Compound	Space group	Case	Theory	Lowest zone-centre optic mode frequency (negative when imaginary) [cm^-1]
InAl3N2As2	P3m1	-	PET-MAD-S 1.6 (machine-learned potential)	60.96
AuPt	P-6m2	-	DFT (r2SCAN)	106.2
CaLa2Hg3	P4/mmm	-	DFT (r2SCAN)	41.66
Co3Ni	Pm-3m	at a pressure of 1.5 GPa	DFT (LDA)	196.3